Computed values

We ran LDA on the loellingite iron diarsenide (010) surface (14.7 Å film) (remark: doubtful) and found that its surface energy is 1.75 J/m².